First-principles data

crystal  symmetry  theory  result
KNpTiO5  C2/c  r2SCAN shifted to the HSE06 gap  refractive index n at 14° from [100] (λ = 589 nm) 1.93; n (E ∥ b, λ = 589 nm) 2.01; refractive index n for 589 nm light polarised at 11° to the c axis 2.11
LaPN2  C2/c  r2SCAN meta-GGA  K0 84 GPa
CaRu2Ge2  I4/mmm  r2SCAN meta-GGA  mean Bader charge on calcium atoms 1.44 e; mean Bader charge on ruthenium atoms -0.57 e; mean Bader charge on germanium atoms -0.15 e
barium bismuth oxide  R-3  HSE06 hybrid DFT  bandgap calculated with spin–orbit coupling (SOC) 0.00 eV